[DFT-LDA] VNiSi in F-43m: net moment = 0.2 μB/atom
[mBJ] O-form phosphorus(V) oxide: calculated smallest direct gap = 7.088 eV
[HSE06+SOC] LiAuCl2 in R-3m, at 9 GPa: calculated band gap = 2.0 eV
[DFT (PBE)] MgSnCd2Se4 in C2/m, No. 12, at a pressure of 12 GPa: lattice constant a = 12.79 Å, lattice constant b = 3.892 Å, lattice constant c = 6.759 Å, density = 6.864 g/cm³, mean distance to the nearest neighbour = 2.706 Å